DFT results

Ac3Ga5SnO14 (P321) | r²SCAN | Ga 4s orbital occupancy per atom: 0.5 | band center ε_4s − E_VBM of occupied Ga states: -4.97 eV | Ga 4p orbital occupancy per atom: 0.8 | band center ε_4p − E_VBM of occupied Ga states: -2.79 eV | Ac 6d orbital occupancy per atom: 1.0 | band center ε_6d − E_VBM of occupied Ac states: -2.12 eV
Li15Pd4 (I-43d) | r²SCAN | Pd 4d orbital occupancy per atom: 9.7 | band center ε_4d − E_F of occupied Pd states: -2.60 eV
Sc5Pt (C2/m) | r²SCAN | magnetic moment per atom: 0.2 μB/atom
Zr3TiSe8 (R-3m) | r²SCAN+rVV10 | average atomic basin volume of zirconium from Bader analysis: 13.2 Å3 | average atomic basin volume of titanium from Bader analysis: 9.8 Å3 | average atomic basin volume of selenium from Bader analysis: 32.1 Å3
CsGaSbH (P3m1) | r²SCAN+rVV10 shifted to the HSE06 gap | calculated optical absorption onset relative to E_g: 0.01 eV | lowest photon energy with direct absorption coefficient α_dir ≥ 10 μm⁻¹: 1.74 eV | absorption coefficient at 589 nm from direct transitions: 11 per μm | limiting efficiency of a 0.5-micrometre-thick solar cell based on the direct absorption spectrum: 33.0 %
NaBS2 (R-3c) | r²SCAN shifted to the HSE06 gap | static index of refraction (electronic only): 2.04 | high-frequency dielectric constant ε_∞: 4.15 | optical constant n at 589 nm: 2.13 | birefringence in the long-wavelength limit: 0.375 | birefringence Δn at 589 nm: 0.440 | Abbe number: 15
Ba7Au4Zn (Cm) | r²SCAN | saturation magnetisation μ_0M_s: 0.004 T | spin polarisation at the Fermi level: 5 %
Ba2Zn2SbAsF2 (P4mm) | HSE06 | calculated smallest direct band-gap energy E_g,dir: 0.52 eV | calculated E_g (with SOC): 0.33 eV | calculated spin-orbit-corrected direct band-gap energy: 0.33 eV
GdInCl6 (C2) | HSE06 | calculated E_gap: 4.9 eV
Ca5In2As6 (Pbam) | r²SCAN+rVV10 | average atomic basin volume of calcium from Bader analysis: 14.3 Å3 | average atomic basin volume of indium from Bader analysis: 22.2 Å3 | average atomic basin volume of arsenic from Bader analysis: 34.9 Å3
V4W5Cr (P4/mmm) | r²SCAN | worst-axis ρ_0λ: 10.5 ×10⁻¹⁶ Ω m²
Sc(HPO4)(H2PO4)·H2O (P21/c) | r²SCAN shifted to the HSE06 gap | static index of refraction (electronic only): 1.57 | high-frequency dielectric constant ε_∞: 2.47 | optical constant n at 589 nm: 1.58 | birefringence in the long-wavelength limit: 0.025 | birefringence Δn at 589 nm: 0.026 | Abbe number: 68
Sc2Co3Si5 (C2/c) | r²SCAN | Sc 3d orbital occupancy per atom: 2.0 | band center ε_3d − E_F of occupied Sc states: -2.60 eV | Co 3d orbital occupancy per atom: 8.1 | band center ε_3d − E_F of occupied Co states: -2.30 eV | Si 3p orbital occupancy per atom: 2.9 | band center ε_3p − E_F of occupied Si states: -4.36 eV
Y3AlO (Cmcm) | r²SCAN | elastic constant C44: 61.2 GPa | elastic constant C55: 59.5 GPa | elastic constant C66: 65.3 GPa
ZrNb(PO4)3 (R3c) | HSE06 | calculated smallest direct band-gap energy E_g,dir: 4.65 eV | calculated E_g (with SOC): 4.64 eV
CaAgP (F-43m) | r²SCAN | conduction-band effective mass: 0.14 m₀